Relaxed structures from a DFT study of Mo(acac)3 adsorbed on Mo(110) precovered with 3.4 C2H5 per nm²

They can include metastable forms and reference structures, such as a clean host or a free molecule. Learned potentials proposed many of the starting structures, and made any amorphous part.

A slab (C27H51Mo101O6), relaxed in rev-vdW-DF2 with the first 50 atoms held:
185
Lattice="13.6343 0 0 -4.5448 12.8545 0 0 0 27.5" pbc="T T F"
Mo 0 0 6
Mo 2.727 0 6
Mo 5.454 0 6
Mo 8.181 0 6
Mo 10.907 0 6
Mo -0.909 2.571 6
Mo 1.818 2.571 6
Mo 4.545 2.571 6
Mo 7.272 2.571 6
Mo 9.998 2.571 6
Mo -1.818 5.142 6
Mo 0.909 5.142 6
Mo 3.636 5.142 6
Mo 6.363 5.142 6
Mo 9.089 5.142 6
Mo -2.727 7.713 6
Mo 0 7.713 6
Mo 2.727 7.713 6
Mo 5.454 7.713 6
Mo 8.181 7.713 6
Mo -3.636 10.284 6
Mo -0.909 10.284 6
Mo 1.818 10.284 6
Mo 4.545 10.284 6
Mo 7.272 10.284 6
Mo 0.909 1.286 8.226
Mo 3.636 1.286 8.226
Mo 6.363 1.286 8.226
Mo 9.089 1.286 8.226
Mo 11.816 1.286 8.226
Mo 0 3.856 8.226
Mo 2.727 3.856 8.226
Mo 5.454 3.856 8.226
Mo 8.181 3.856 8.226
Mo 10.907 3.856 8.226
Mo -0.909 6.427 8.226
Mo 1.818 6.427 8.226
Mo 4.545 6.427 8.226
Mo 7.272 6.427 8.226
Mo 9.999 6.427 8.226
Mo -1.818 8.998 8.226
Mo 0.909 8.998 8.226
Mo 3.636 8.998 8.226
Mo 6.363 8.998 8.226
Mo 9.089 8.998 8.226
Mo -2.727 11.569 8.226
Mo 0 11.569 8.226
Mo 2.727 11.569 8.226
Mo 5.454 11.569 8.226
Mo 8.181 11.569 8.226
Mo 13.63 0.002 10.411
Mo 1.832 2.618 10.445
Mo 7.282 2.563 10.437
Mo 10.022 2.575 10.445
Mo 9.1 5.138 10.441
Mo -0.007 7.692 10.441
Mo 2.728 7.724 10.437
Mo 8.199 7.689 10.45
Mo -0.938 10.286 10.441
Mo 1.822 10.296 10.439
Mo 2.71 0.019 10.459
Mo -0.886 2.554 10.461
Mo 4.533 2.589 10.458
Mo -1.807 5.12 10.466
Mo 0.908 5.136 10.467
Mo 6.369 5.134 10.472
Mo 3.66 5.174 10.465
Mo 5.435 7.709 10.468
Mo 10.904 7.712 10.461
Mo 7.251 10.24 10.454
Mo 4.528 10.316 10.461
Mo 9.976 10.304 10.461
Mo 0.903 12.839 10.456
Mo 3.652 12.846 10.452
Mo 6.371 12.839 10.482
Mo 6.346 1.342 12.523
Mo 10.95 3.823 12.536
Mo 0.861 8.974 12.52
Mo 6.349 8.977 12.548
Mo 0.916 1.33 12.627
Mo 3.613 1.341 12.643
Mo 9.13 1.253 12.572
Mo 8.199 3.789 12.632
Mo 5.483 3.857 12.644
Mo -0.865 6.514 12.633
Mo 1.908 6.458 12.584
Mo 7.263 6.458 12.554
Mo -1.902 9.012 12.57
Mo 3.58 8.984 12.605
Mo 8.134 11.527 12.636
Mo 0.005 11.584 12.579
Mo 11.886 1.262 12.714
Mo 2.761 3.849 12.702
Mo -0.014 3.97 12.726
Mo 4.576 6.42 12.71
Mo 9.96 6.394 12.676
Mo 9.069 9.001 12.714
Mo -2.733 11.575 12.691
Mo 5.374 11.572 12.691
Mo 2.63 11.534 12.77
C -0.659 8.139 14.333
C 6.606 2.94 14.445
C 8.525 5.689 14.373
C 3.349 7.331 14.398
C 4.32 12.59 14.417
H 4.085 0.639 14.499
C 2.464 2.224 14.546
H 7.749 2.897 14.484
H 0.349 8.67 14.459
H -1.383 8.997 14.538
H 8.972 0.844 14.647
H 6.4 1.824 14.577
H 10.704 6.303 14.551
H 3.329 8.439 14.647
H 6.023 11.132 14.583
H 0.15 11.432 14.644
O 1.161 1.718 14.654
H 8.393 4.631 14.683
H 5.158 6.009 14.675
H 7.581 6.212 14.698
H 2.311 6.972 14.673
O 8.104 11.08 14.701
C 1.28 11.592 14.692
Mo -4.417 12.773 14.672
O 0.174 4.159 14.837
H 3.292 12.359 14.751
O 12.159 1.263 14.939
H 6.434 8.985 14.917
C 8.527 9.694 14.872
O -2.775 11.533 14.861
C 2.496 3.655 14.99
H 11.33 3.791 15.111
C 9.715 6.232 15.144
H 1.347 12.616 15.108
C 3.497 1.331 15.198
C 5.328 11.787 15.211
C 4.396 6.644 15.262
H 9.961 2.694 15.38
H -0.647 6.183 15.392
C 1.292 4.245 15.463
H 9.542 7.232 15.543
H 3.368 3.897 15.6
C -0.775 7.257 15.594
C 7.351 8.999 15.552
H 1.588 9.579 15.557
C 9.725 9.628 15.735
H 4.253 1.894 15.754
C 10.898 3.06 15.833
C 6.218 3.572 15.796
H 5.016 7.364 15.814
H 7.582 7.955 15.801
C -2.871 10.497 15.754
C 1.763 10.636 15.801
H 6.038 12.407 15.774
H 2.989 0.609 15.855
H 5.134 3.683 15.917
H 6.648 4.58 15.891
H 4.849 11.059 15.882
C 11.881 1.961 16.017
H 10.025 5.558 15.958
H 3.957 5.918 15.96
H 2.844 10.737 15.976
H -1.76 7.398 16.061
H -0.018 7.544 16.345
H -0.793 10.417 16.299
H 9.735 8.867 16.522
H 7.075 9.53 16.486
H 1.64 6.031 16.642
H 6.587 2.975 16.651
H 10.683 3.574 16.779
C 1.307 4.987 16.777
C -1.782 10.484 16.775
H 1.265 10.847 16.765
O -4.164 12.845 16.787
H 0.294 5.014 17.199
C 12.452 1.729 17.272
H -1.806 11.422 17.355
H 1.993 4.508 17.49
H -1.896 9.639 17.468
C -0.198 0.785 17.612
H 12.084 2.362 18.08
C 0.261 0.666 19.042
H 1.344 0.863 19.096
H 9.195 12.489 19.393
H -0.263 1.358 19.712

A slab (C27H51Mo101O6, net moment 0.3 μB), relaxed in rev-vdW-DF2 with the first 50 atoms held:
185
Lattice="13.6343 0 0 -4.5448 12.8545 0 0 0 27.5" pbc="T T F"
Mo 0 0 6
Mo 2.727 0 6
Mo 5.454 0 6
Mo 8.181 0 6
Mo 10.907 0 6
Mo -0.909 2.571 6
Mo 1.818 2.571 6
Mo 4.545 2.571 6
Mo 7.272 2.571 6
Mo 9.998 2.571 6
Mo -1.818 5.142 6
Mo 0.909 5.142 6
Mo 3.636 5.142 6
Mo 6.363 5.142 6
Mo 9.089 5.142 6
Mo -2.727 7.713 6
Mo 0 7.713 6
Mo 2.727 7.713 6
Mo 5.454 7.713 6
Mo 8.181 7.713 6
Mo -3.636 10.284 6
Mo -0.909 10.284 6
Mo 1.818 10.284 6
Mo 4.545 10.284 6
Mo 7.272 10.284 6
Mo 0.909 1.286 8.226
Mo 3.636 1.286 8.226
Mo 6.363 1.286 8.226
Mo 9.089 1.286 8.226
Mo 11.816 1.286 8.226
Mo 0 3.856 8.226
Mo 2.727 3.856 8.226
Mo 5.454 3.856 8.226
Mo 8.181 3.856 8.226
Mo 10.907 3.856 8.226
Mo -0.909 6.427 8.226
Mo 1.818 6.427 8.226
Mo 4.545 6.427 8.226
Mo 7.272 6.427 8.226
Mo 9.999 6.427 8.226
Mo -1.818 8.998 8.226
Mo 0.909 8.998 8.226
Mo 3.636 8.998 8.226
Mo 6.363 8.998 8.226
Mo 9.089 8.998 8.226
Mo -2.727 11.569 8.226
Mo 0 11.569 8.226
Mo 2.727 11.569 8.226
Mo 5.454 11.569 8.226
Mo 8.181 11.569 8.226
Mo 13.631 0.001 10.411
Mo 1.829 2.615 10.445
Mo 7.287 2.562 10.428
Mo 9.108 5.146 10.438
Mo -0.007 7.694 10.441
Mo 2.728 7.728 10.441
Mo -0.938 10.284 10.442
Mo 1.823 10.296 10.44
Mo 0.904 12.827 10.45
Mo 2.715 0.02 10.46
Mo -0.889 2.554 10.467
Mo 4.535 2.582 10.451
Mo 10.012 2.584 10.464
Mo -1.804 5.126 10.482
Mo 0.909 5.139 10.471
Mo 6.382 5.13 10.469
Mo 3.653 5.177 10.454
Mo -2.727 7.712 10.462
Mo 5.435 7.709 10.468
Mo 8.197 7.687 10.452
Mo 7.251 10.24 10.454
Mo 4.526 10.318 10.465
Mo 9.974 10.305 10.456
Mo 3.658 12.848 10.456
Mo 6.374 12.84 10.484
Mo 6.382 1.344 12.504
Mo 10.945 3.816 12.547
Mo 0.865 8.982 12.527
Mo 6.347 8.981 12.546
Mo 0.923 1.316 12.628
Mo 3.635 1.35 12.63
Mo 9.125 1.258 12.602
Mo 5.417 3.907 12.577
Mo 7.251 6.444 12.556
Mo 1.9 6.457 12.58
Mo -1.904 9.011 12.552
Mo 3.574 8.983 12.612
Mo 8.141 11.523 12.638
Mo 0.008 11.589 12.582
Mo 11.89 1.258 12.715
Mo 8.13 3.745 12.727
Mo -0.009 3.939 12.714
Mo 2.749 3.853 12.707
Mo 4.558 6.44 12.705
Mo 9.935 6.374 12.674
Mo -0.878 6.502 12.658
Mo 9.067 8.994 12.706
Mo -2.725 11.574 12.69
Mo 5.379 11.576 12.689
Mo 2.633 11.526 12.777
C 8.525 5.641 14.337
C -0.637 8.213 14.293
H 6.396 1.817 14.435
C 6.624 2.95 14.409
C 3.354 7.326 14.416
C 4.325 12.584 14.421
H 4.221 0.735 14.481
C 2.508 2.223 14.542
H 5.555 3.397 14.485
H 0.314 8.806 14.494
H 8.442 4.544 14.586
H 10.665 6.333 14.582
H -1.442 8.942 14.607
H 6.042 11.145 14.587
H 8.956 0.839 14.663
O 1.224 1.673 14.657
H 5.154 6.009 14.719
H 7.557 6.08 14.713
H 2.318 6.949 14.677
H 3.312 8.429 14.671
O 8.115 11.07 14.702
H 0.153 11.448 14.658
C 1.284 11.595 14.703
H 3.297 12.34 14.747
Mo -4.391 12.752 14.677
O 0.167 4.047 14.829
O 12.192 1.25 14.934
H -0.69 6.036 14.873
H 6.431 8.996 14.903
C 8.531 9.68 14.861
O -2.752 11.512 14.87
C 2.502 3.659 14.995
H 1.364 12.621 15.11
C 3.578 1.371 15.187
H 10.056 2.725 15.242
H 11.45 3.818 15.181
C 9.688 6.171 15.163
C 5.337 11.785 15.217
C 4.4 6.648 15.298
C -0.641 7.068 15.309
C 1.263 4.163 15.481
C 7.352 8.984 15.532
H 3.37 3.918 15.609
H 9.464 7.135 15.624
H 1.618 9.586 15.58
C 9.734 9.597 15.713
C -2.86 10.464 15.748
H 3.107 0.612 15.831
H 4.299 1.973 15.756
C 10.943 3.054 15.812
H 5.013 7.38 15.841
H 7.571 7.931 15.752
C 1.767 10.648 15.819
H 6.036 12.41 15.787
C 7.092 3.137 15.874
H 10.009 5.459 15.938
H 0.284 7.079 15.903
H 4.862 11.049 15.881
C 11.894 1.932 16.015
H 8.077 2.679 16.044
H 3.956 5.936 16.008
H -1.497 7.149 15.998
H 2.844 10.77 16.007
H 7.156 4.202 16.145
H -0.783 10.393 16.304
H 9.748 8.819 16.483
H 7.085 9.496 16.48
H 6.386 2.664 16.583
H 10.641 3.513 16.763
C -1.777 10.431 16.775
H 1.255 10.853 16.778
O -4.169 12.805 16.8
C 1.203 4.779 16.857
H 1.88 5.645 16.94
H 0.182 5.094 17.102
C 12.418 1.663 17.283
H -1.885 9.562 17.439
H -1.817 11.349 17.386
C -0.245 0.707 17.628
H 1.539 4.039 17.602
H 12.024 2.276 18.094
C 0.146 0.529 19.073
H 1.231 0.688 19.183
H 9.033 12.346 19.381
H -0.389 1.213 19.743

A slab (C27H51Mo101O6, net moment 0.3 μB), relaxed in rev-vdW-DF2 with the first 50 atoms held:
185
Lattice="13.6343 0 0 -4.5448 12.8545 0 0 0 27.5" pbc="T T F"
Mo 0 0 6
Mo 2.727 0 6
Mo 5.454 0 6
Mo 8.181 0 6
Mo 10.907 0 6
Mo -0.909 2.571 6
Mo 1.818 2.571 6
Mo 4.545 2.571 6
Mo 7.272 2.571 6
Mo 9.998 2.571 6
Mo -1.818 5.142 6
Mo 0.909 5.142 6
Mo 3.636 5.142 6
Mo 6.363 5.142 6
Mo 9.089 5.142 6
Mo -2.727 7.713 6
Mo 0 7.713 6
Mo 2.727 7.713 6
Mo 5.454 7.713 6
Mo 8.181 7.713 6
Mo -3.636 10.284 6
Mo -0.909 10.284 6
Mo 1.818 10.284 6
Mo 4.545 10.284 6
Mo 7.272 10.284 6
Mo 0.909 1.286 8.226
Mo 3.636 1.286 8.226
Mo 6.363 1.286 8.226
Mo 9.089 1.286 8.226
Mo 11.816 1.286 8.226
Mo 0 3.856 8.226
Mo 2.727 3.856 8.226
Mo 5.454 3.856 8.226
Mo 8.181 3.856 8.226
Mo 10.907 3.856 8.226
Mo -0.909 6.427 8.226
Mo 1.818 6.427 8.226
Mo 4.545 6.427 8.226
Mo 7.272 6.427 8.226
Mo 9.999 6.427 8.226
Mo -1.818 8.998 8.226
Mo 0.909 8.998 8.226
Mo 3.636 8.998 8.226
Mo 6.363 8.998 8.226
Mo 9.089 8.998 8.226
Mo -2.727 11.569 8.226
Mo 0 11.569 8.226
Mo 2.727 11.569 8.226
Mo 5.454 11.569 8.226
Mo 8.181 11.569 8.226
Mo 13.628 0.006 10.406
Mo 1.836 2.615 10.45
Mo 10.02 2.554 10.419
Mo -1.805 5.127 10.448
Mo 0.919 5.143 10.448
Mo -0.007 7.704 10.413
Mo 2.717 7.721 10.444
Mo 8.177 7.696 10.441
Mo 7.256 10.231 10.43
Mo 4.535 10.303 10.444
Mo 2.706 0.034 10.454
Mo 8.171 0.009 10.469
Mo -0.899 2.559 10.473
Mo 4.545 2.57 10.476
Mo 7.273 2.567 10.455
Mo 6.361 5.137 10.453
Mo 9.094 5.145 10.458
Mo 3.643 5.159 10.46
Mo 5.454 7.696 10.472
Mo 10.887 7.723 10.474
Mo -0.919 10.287 10.464
Mo 1.811 10.284 10.454
Mo 9.984 10.287 10.458
Mo 6.369 12.845 10.466
Mo 0.9 12.852 10.472
Mo 0.907 1.328 12.638
Mo 9.084 1.278 12.591
Mo 8.241 3.805 12.551
Mo 5.451 3.924 12.622
Mo 10.944 3.906 12.59
Mo 4.506 6.446 12.632
Mo -0.9 6.45 12.569
Mo 1.822 6.52 12.579
Mo -1.841 9.016 12.63
Mo 3.66 8.952 12.578
Mo 6.356 8.972 12.57
Mo 0.898 9.118 12.613
Mo 5.415 11.546 12.623
Mo 8.09 11.525 12.574
Mo -2.773 11.605 12.648
Mo -0.069 11.59 12.557
Mo 3.651 1.317 12.689
Mo 11.827 1.299 12.695
Mo 0.026 3.899 12.669
Mo 2.751 3.853 12.72
Mo 7.287 6.346 12.681
Mo 10.006 6.402 12.654
Mo 9.064 8.925 12.75
Mo 2.744 11.553 12.685
Mo 6.328 1.313 12.752
C 7.047 4.647 14.331
C 11.219 5.556 14.383
C 3.33 7.309 14.372
C 1.084 10.58 14.408
C 4.419 12.445 14.408
H 9.117 0.723 14.535
H 11.486 4.44 14.454
H -1.354 5.988 14.507
H 2.218 7.014 14.502
H 3.253 8.454 14.484
H -1.087 8.75 14.516
H 3.296 12.416 14.512
H 4.14 0.716 14.563
C 2.386 2.181 14.6
H 6.065 4.134 14.601
H 6.757 6.864 14.56
C -3.065 9.903 14.636
H 0.154 11.22 14.6
O 7.781 11.173 14.646
H 1.88 11.361 14.572
Mo -4.463 12.7 14.636
O 1.093 1.656 14.672
H 7.836 3.936 14.71
O 0.089 4.007 14.735
O -2.916 11.302 14.725
C 7.992 9.799 14.768
O 12.085 1.127 14.979
C 6.523 1.485 15.044
C 9.302 9.272 14.966
C 2.411 3.598 15.053
C 7.119 5.928 15.134
H 5.913 9.151 15.067
C 3.401 1.281 15.244
H 7.521 1.926 15.214
H 5.828 2.332 15.183
H 10.222 2.831 15.198
C -1.86 9.216 15.225
C 1.207 4.274 15.336
H 8.12 6.135 15.52
H 3.282 3.884 15.647
H 9.358 8.373 15.58
H 0.812 8.689 15.571
C 6.886 9.194 15.601
C 3.963 6.913 15.716
C 1.256 9.692 15.666
C 4.946 11.871 15.734
H 2.882 0.472 15.782
H 4.144 5.83 15.775
C 10.603 5.797 15.773
H 4.919 7.43 15.848
H -1.288 9.96 15.793
H 4.608 10.831 15.843
H 6.04 11.881 15.776
H 4.057 1.839 15.923
H 9.755 5.118 15.933
H 10.238 6.823 15.902
H -2.138 8.383 15.883
H 2.327 9.557 15.872
H 6.4 5.931 15.969
H 0.727 6.251 16.046
H 7.157 8.197 15.954
C 11.71 1.598 16.144
H 0.768 12.79 16.082
C 6.259 0.486 16.182
C 10.454 2.409 16.189
H 2.501 12.58 16.277
C 1.092 5.287 16.441
H 9.601 1.775 16.486
H 6.728 9.838 16.483
H 11.336 5.604 16.579
H 3.321 7.198 16.57
H 0.817 10.171 16.559
H 4.564 12.437 16.604
O -4.169 12.583 16.718
H 10.539 3.209 16.936
H 2.029 5.436 16.987
H 0.326 4.914 17.141
H 6.22 1.002 17.16
C 12.368 1.341 17.353
C 13.435 0.464 17.602
H 11.949 1.849 18.222
C 0.341 0.316 19.001
H 1.402 0.609 19.013
H -4.247 12.114 19.304
H -0.207 0.925 19.73

A slab (C27H51Mo101O6), relaxed in rev-vdW-DF2 with the first 50 atoms held:
185
Lattice="13.6343 0 0 -4.5448 12.8545 0 0 0 27.5" pbc="T T F"
Mo 0 0 6
Mo 2.727 0 6
Mo 5.454 0 6
Mo 8.181 0 6
Mo 10.907 0 6
Mo -0.909 2.571 6
Mo 1.818 2.571 6
Mo 4.545 2.571 6
Mo 7.272 2.571 6
Mo 9.998 2.571 6
Mo -1.818 5.142 6
Mo 0.909 5.142 6
Mo 3.636 5.142 6
Mo 6.363 5.142 6
Mo 9.089 5.142 6
Mo -2.727 7.713 6
Mo 0 7.713 6
Mo 2.727 7.713 6
Mo 5.454 7.713 6
Mo 8.181 7.713 6
Mo -3.636 10.284 6
Mo -0.909 10.284 6
Mo 1.818 10.284 6
Mo 4.545 10.284 6
Mo 7.272 10.284 6
Mo 0.909 1.286 8.226
Mo 3.636 1.286 8.226
Mo 6.363 1.286 8.226
Mo 9.089 1.286 8.226
Mo 11.816 1.286 8.226
Mo 0 3.856 8.226
Mo 2.727 3.856 8.226
Mo 5.454 3.856 8.226
Mo 8.181 3.856 8.226
Mo 10.907 3.856 8.226
Mo -0.909 6.427 8.226
Mo 1.818 6.427 8.226
Mo 4.545 6.427 8.226
Mo 7.272 6.427 8.226
Mo 9.999 6.427 8.226
Mo -1.818 8.998 8.226
Mo 0.909 8.998 8.226
Mo 3.636 8.998 8.226
Mo 6.363 8.998 8.226
Mo 9.089 8.998 8.226
Mo -2.727 11.569 8.226
Mo 0 11.569 8.226
Mo 2.727 11.569 8.226
Mo 5.454 11.569 8.226
Mo 8.181 11.569 8.226
Mo 0.024 0.011 10.434
Mo 10.918 0.009 10.436
Mo 7.275 2.63 10.416
Mo 9.992 2.565 10.426
Mo -1.807 5.121 10.425
Mo 6.352 5.16 10.436
Mo 9.086 5.151 10.446
Mo 4.521 10.285 10.43
Mo 7.279 10.284 10.446
Mo 0.913 12.853 10.408
Mo 8.166 0.003 10.453
Mo -0.887 2.569 10.462
Mo 1.84 2.577 10.463
Mo 4.558 2.567 10.458
Mo 0.895 5.149 10.52
Mo 3.654 5.13 10.473
Mo -0.014 7.697 10.469
Mo 2.704 7.715 10.501
Mo 5.44 7.712 10.457
Mo 8.187 7.725 10.466
Mo 10.904 7.684 10.489
Mo -0.921 10.241 10.453
Mo 1.81 10.298 10.484
Mo 9.998 10.278 10.454
Mo -1.793 12.836 10.46
Mo 9.11 1.332 12.549
Mo 10.881 3.905 12.526
Mo 0.891 1.217 12.586
Mo 11.768 1.221 12.616
Mo 6.453 1.329 12.56
Mo 2.756 3.86 12.633
Mo 8.204 3.868 12.571
Mo 1.832 6.417 12.629
Mo 9.959 6.427 12.605
Mo 7.259 6.482 12.586
Mo -1.876 9.063 12.589
Mo 6.34 9.093 12.569
Mo 8.199 11.503 12.569
Mo 5.42 11.624 12.552
Mo 3.705 1.277 12.657
Mo -0.041 3.752 12.659
Mo 5.467 3.925 12.743
Mo 4.578 6.496 12.694
Mo 0.88 9.039 12.67
Mo 3.645 8.967 12.658
Mo -2.727 11.595 12.659
Mo -0.039 11.581 12.669
Mo 2.735 11.57 12.708
Mo 9.026 8.994 12.762
Mo -0.933 6.355 12.861
C 10.205 0.513 14.381
C -1.395 4.418 14.367
O 0.603 6.649 14.373
C 8.798 7.023 14.419
C -0.538 8.825 14.447
H 7.504 11.148 14.412
C 7.764 10.029 14.462
H 0.935 0.911 14.642
O 6.908 1.683 14.605
H 0.416 3.144 14.616
H 11.242 3.922 14.596
H 2.273 4.277 14.617
H 7.699 6.709 14.563
C 3.873 7.488 14.645
H 8.723 8.119 14.626
H -1.612 9.237 14.583
H 6.705 9.613 14.563
H 5.562 12.261 14.572
C -3.531 12.625 14.574
Mo 5.557 0.106 14.658
H 12.325 1.282 14.675
O 3.952 1.522 14.723
C 4.097 2.921 14.667
C 6.67 3.06 14.671
H 8.766 3.789 14.729
H -1.587 5.48 14.672
H 3.474 8.557 14.698
H 9.257 0.923 14.806
C -0.496 7.388 14.834
O -0.004 11.114 14.758
H 9.072 12.312 14.811
C 0.429 9.799 14.909
C 5.362 3.567 14.954
H 2.983 6.927 14.989
O 2.75 11.86 14.981
C 11.369 1.03 15.229
C -0.293 3.815 15.213
H 4.785 10.408 15.173
C 2.908 3.619 15.291
C 7.827 3.743 15.349
H 5.309 4.47 15.564
H 7.567 4.763 15.649
H 9.889 5.465 15.565
H 5.787 8.065 15.564
H 11.076 1.954 15.749
H 2.24 2.871 15.736
H 0.33 4.594 15.669
C 9.545 6.505 15.66
C 4.946 7.379 15.742
H 5.375 6.366 15.786
H 10.425 7.133 15.82
H -2.402 11.162 15.764
C -2.655 12.232 15.777
H -1.712 12.787 15.802
C 8.354 9.883 15.888
H 9.453 9.916 15.876
H 11.703 0.292 15.98
H -0.663 3.131 15.993
H 3.234 4.331 16.067
C 3.436 11.796 16.106
H 8.123 3.151 16.237
H 1.588 8.489 16.169
C 1.174 9.505 16.186
C 4.557 10.803 16.175
C -0.811 7.065 16.289
H 8.05 8.932 16.349
H 1.985 10.205 16.372
H -1.277 6.083 16.453
H 8.922 6.565 16.573
H 8.005 10.69 16.556
H 5.463 11.243 16.622
O 5.497 0.486 16.723
H 4.531 7.598 16.745
H -1.476 7.83 16.715
H -3.19 12.433 16.725
H 4.262 9.954 16.814
H 0.122 7.08 16.876
H 0.475 9.583 17.041
C 3.111 12.502 17.27
C 6.48 0.366 17.542
H 3.821 12.393 18.092
H 6.147 2.119 18.72
C 6.292 1.038 18.876
H 5.376 0.661 19.356
H 7.144 0.884 19.548
